First-principles data

TaN (P-62m), P migration by the interstitial mechanism, at rest P takes a site of N and pushes that atom out, at the highest saddle for diffusion along [001], P next to 5 Ta and 5 N, host N displaced off the lattice sites | r2SCAN | lowest of the three local vibrational mode energies of P (host atoms fixed): 56 meV | intermediate ħω of the three localized P modes in a rigid host lattice: 61 meV | highest of the three localised-mode energies of phosphorus (frozen host): 63 meV
TiSi₂ (Cmcm), point defect Pᵢ, another low site, P takes a site of Si and pushes that atom out, P next to 3 Si and 4 Ti, host Si displaced off the lattice sites, 0.38 Å from the nearest ideal Si site | r2SCAN | lowest of the three local vibrational mode energies of P (host atoms fixed): 28 meV | intermediate ħω of the three localized P modes in a rigid host lattice: 35 meV | highest of the three localised-mode energies of phosphorus (frozen host): 50 meV
ZrSi2 (Cmcm), interstitial P, most stable site, P takes a site of Si and pushes that atom out, P next to 3 Si and 4 Zr, host Si displaced off the lattice sites | r2SCAN | lowest of the three local vibrational mode energies of P (host atoms fixed): 29 meV | intermediate ħω of the three localized P modes in a rigid host lattice: 30 meV | highest of the three localised-mode energies of phosphorus (frozen host): 41 meV